DFT results

crystal  space group  method  result
CsLuPo$_{2}$  R-3m  r²SCAN+rVV10  mean Bader basin volume (Cs) 40.4 Å³; mean Bader basin volume (Lu) 17.1 Å³; mean Bader basin volume (Po) 51.4 Å³
Cl$_{4}$NaU  C2/m  r²SCAN+rVV10 shifted to the HSE06 gap  calculated onset above band gap 0.04 eV; onset of direct absorption at 10 per μm 3.93 eV; direct absorption at 589 nm 0.00 per μm; efficiency of an ideal solar cell 0.5 μm thick by direct absorption 17.0 %